{"formula": "InCr4NiSe8", "sg": "F-43m", "xc": "optB88-vdW", "remark": "doubtful", "calculated energy gap [eV]": 0.0}
{"formula": "Pd₇Al₃", "sg": "C2/m, no. 12", "xc": "SevenNet-l3i5 (machine-learned potential)", "lowest optical-branch frequency at the BZ center (negative for an imaginary mode) [1/cm]": 78.13}
{"formula": "TiCo₃Ni₂", "sg": "Amm2, no. 38", "xc": "r²SCAN", "remark": "doubtful", "D(E) averaged from about 0.2 eV below to about 0.2 eV above E_F [states/eV per atom]": 0.843, "spin polarisation in the vicinity of the Fermi level [%]": -44.28, "highest spin magnetic moment among all atomic sites [μ_B]": 1.818}
{"formula": "NbW₂Mo₈", "sg": "C2/m, no. 12", "case": "(001) plane strained biaxially by +2.4%", "xc": "GGA-PBEsol", "V/N [A^3/atom]": 16}
{"formula": "ordered Sn₁.₅Si₁.₅N₄", "sg": "C2, no. 5", "case": "+1.5% strain applied along the [001] axis", "xc": "evGW0@r²SCAN", "calculated energy gap [eV]": 3.0}
{"formula": "V₆O", "sg": "P3̄1m, no. 162", "xc": "PBEsol+DMFT", "max. long-lived d moment (PM state) [μ_B]": 0.335, "maximum short-time (τ = 0) d-shell moment [μ_B]": 1.937, "ratio of the quasiparticle effective mass to the band mass": 1.417}
{"formula": "Ir (iridium)", "case": "(110) plane strained biaxially by -3%", "xc": "GGA-PBEsol", "D(E) averaged from about 0.2 eV below to about 0.2 eV above E_F [states/eV per atom]": 0.860, "Fermi velocity averaged over the Fermi surface [10⁵ m/s]": 8.167, "strain energy [meV/atom]": 71.94, "half-trace of the in-plane stress tensor (compression negative) [GPa]": -28.47}
{"formula": "CaZnSiGeN4", "sg": "I-4", "case": "-1% biaxial strain in the (001) plane", "xc": "r²SCAN", "calculated energy gap [eV]": 2.8}
{"formula": "Pd₇Al", "sg": "P1̄, no. 2", "xc": "HSE", "D(E) averaged from about 0.2 eV below to about 0.2 eV above E_F [states/eV per atom]": 0.819}
{"formula": "Zr₃Pd₄Sb₂As₂", "sg": "I4̄2m, no. 121", "xc": "PBEsol+DMFT", "max. long-lived d moment (PM state) [μ_B]": 0.000, "maximum short-time (τ = 0) d-shell moment [μ_B]": 0.806}
{"formula": "YCo₂NiGa₄", "sg": "R3̄m, no. 166", "case": "-1% strain applied along the [0001] axis", "xc": "r²SCAN", "V/N [A^3/atom]": 15}
{"formula": "Co3Ni", "sg": "P-6m2", "xc": "PBEsol+DMFT", "max. long-lived d moment (PM state) [μ_B]": 0.751, "maximum short-time (τ = 0) d-shell moment [μ_B]": 1.606, "ratio of the quasiparticle effective mass to the band mass": 2.092}
{"formula": "FeIr3", "sg": "P63/mmc", "case": "on the lattice of MoIr3", "xc": "OFR2", "net spin moment [μ_B/atom]": 0.8}
{"formula": "Al₂SiO₅", "sg": "Cmcm, no. 63", "xc": "HSE", "ΔH_f [eV per atom]": -3.0, "observed": "Al2SiO5 (sillimanite, Pnma): formation enthalpy -2587.8 kJ/mol (298 K)"}
{"formula": "Cu4HfZrSe6", "sg": "Pm", "case": "-0.8% uniaxial strain along [010]", "xc": "rev-vdW-DF2", "strain energy [meV/atom]": 0.488, "longitudinal stress in uniaxial tension (+) or compression (−) [GPa]": -0.850}
{"formula": "Nb₂Rh₂InSb", "sg": "I4̄2d, no. 122", "xc": "GGA-PBEsol", "single-crystal elastic constant C33 [GPa]": 254.4, "single-crystal elastic constant C44 [GPa]": 68.14, "VRH Poisson's ratio": 0.328, "polycrystalline longitudinal elastic wave velocity v_l [km/s]": 5.343, "polycrystalline shear wave velocity [km/s]": 2.703, "elastic-constant Debye temperature T_D [K]": 337.2}